Computed values

formula  symmetry  system  theory  remark  result  measured
K2PtH6  Fm-3m, no. 225  -  PBE  -  cell length a 8.173 angstrom  -
Fe3Ge  P63/mmc, no. 194  -  LDA  -  net magnetization 0.97 Bohr magnetons per atom  saturation moment per atom 1.65 μB (ε (hexagonal))
CdNiO2  R-3m, no. 166  V(Ni)^0, 32-atom supercell, referenced to the pure elements  PBEsol  doubtful  defect formation energy 0.93 eV  -
1T-TiS2  P-3m1, no. 164  ε_biaxial = +3%, strain plane (0001)  LDA  -  near-Fermi-level density of states (DOS, window half-width ≈ 0.4 eV) 0.238 states/eV per atom  -
Ba2TiSnO6  Amm2  neutral O vacancy (next to 1 Ti), 30-atom cell, from the pure elements  PBEsol  -  defect formation energy 5.49 eV  -
Hf3Si3N8  R3  neutral N vacancy (next to 3 Si), 28-atom cell, from the pure elements  SevenNet-l3i5+D3(BJ) (machine-learned potential)  -  defect formation energy 4.38 eV  -
Hg2Mg5ZnS4Te4  P1, no. 1  -  TPSS  -  effective mass of electrons 0.17 m0  -
BiSbSTe2  R3m  sheet, 1 layer  HSE06  doubtful  ionization energy 5.61 eV  -
W2MoS3O6  Cmmm, no. 65  -  PBEsol  -  near-Fermi-level density of states (DOS, window half-width ≈ 0.4 eV) 0.313 states/eV per atom  -
CaCl2-type CaBr2  Pnnm, no. 58  (001) face, 4.3 Å slab  PBEsol  -  ionization energy 7.42 eV  -
GeSiC  Imm2  -  PBEsol  -  calculated E_gap 0.00 eV  -
zinc-blende ZnSe  F-43m  (110) surface, 4.0 Å film  PBEsol  -  mean distance to the closest neighbouring atom 2.364 angstrom; height difference between the highest and lowest nuclei in the film 2.384 angstrom; min. internuclear distance 2.364 angstrom  -
FeTeSe  Pmn21  -  AM05  doubtful: it includes the strain energy of another functional's geometry  formation energy from the elements -0.27 eV/atom  -
CrB-type ZrSi  -  (001) face, 9.4 Å slab  PBE  -  WF 3.63 eV  -
Li2TaNbS6  R3  -  WC  doubtful: it includes the strain energy of another functional's geometry  formation energy from the elements -0.99 eV/atom  -
Hf2Au  I4/mmm, no. 139  (001) face, 11.6 Å slab  r2SCAN  -  WF 4.14 eV  -
CoTi  -  (110) surface slab, film thickness ~8 Å  PBE  -  net magnetization 0.11 Bohr magnetons per atom  -
Ti3NiSi4  Pm, no. 6  -  rev-vdW-DF2  -  near-Fermi-level density of states (DOS, window half-width ≈ 0.4 eV) 0.520 states/eV per atom  -
Fe5Co4Pt  P4/mmm, no. 123  Ni(Co) (13-fold site), Ni doping level: 25%  PBE  -  near-Fermi-level density of states (DOS, window half-width ≈ 0.4 eV) 1.152 states/eV per atom; spin polarization near the Fermi level -39.68 %; total spin magnetic moment of the cell 16.6 μB; maximum local spin moment 2.825 μB  -
HfTiSi2  Pmc21  (010) surface, 15.4 Å film  SevenNet-l3i5 (machine-learned potential)  -  specific surface energy 2.12 J m⁻²  -
MgAg2Al  Fm-3m, no. 225  (110) face, 9.2 Å slab  PBE  -  mean distance to the closest neighbouring atom 2.808 angstrom; height difference between the highest and lowest nuclei in the film 7.276 angstrom; min. internuclear distance 2.778 angstrom  -
GaAlN2  Cm, no. 8  V(Ga)^0 (site 2 of 3), 36-atom simulation cell  PBE0@PBE  -  calculated largest energy gap near the Fermi level 2.097 eV; calculated energy gap between occupied and unoccupied states 1.176 eV; total spin magnetic moment of the cell 3 μB; maximum local spin moment 0.224 μB  -
fcc Pd  -  (001) face, 9.7 Å slab  MACE-MPA-0 (machine-learned potential)  -  specific surface energy 1.60 J m⁻²  Pd (fcc, Fm-3m): mean surface energy 2.1 J/m²
YScO3  P21/m, no. 11  (010) face, 3.7 Å slab  r2SCAN  -  electron affinity (EA) 1.43 eV  -
LaYO3  C2/m, no. 12  -  PBEsol  -  calculated largest energy gap near the Fermi level 3.802 eV; calculated energy gap between occupied and unoccupied states 3.802 eV  -
LiGdSe2  R-3m, no. 166  Zr(Gd), substitution level 1/7  PBEsol  doubtful  total spin magnetic moment of the cell 41.8 μB; maximum local spin moment 6.755 μB  -
Bi2Sb2STe3Se2  Pm  -  PBE+D3(BJ)  -  formation energy from the elements -0.25 eV/atom  -
NbSiC2  P63mc, no. 186  (10-10) face, 13.8 Å slab  LDA  -  specific surface energy 1.70 J m⁻²  -
Ag2TaSbO6  R-3, no. 148  -  MACE-MPA-0 (machine-learned potential)  -  ΘD (elastic) 426.2 K  -
VCl3  R-3, no. 148  atomically thin sheet, 1 ML  PBE+D3(BJ)  -  cleavage energy 0.23 J m⁻²  -
TiIrO4  Cmmm, no. 65  Fe(Ir), substitution level 1/4  PBE  -  cell length a 6.466 angstrom; cell length b 6.500 angstrom; lattice parameter c 3.046 angstrom; average distance from the dopant site to its 6 nearest neighbors 1.917 angstrom; volume change per atom -2.239 %  -
TaNbO5  Pm, no. 6  V(Ta)^0, 28-atom simulation cell  PBE  -  average nearest-neighbor outward relaxation at the defect site 0.132 angstrom; largest displacement magnitude among host-lattice atoms 0.586 angstrom  -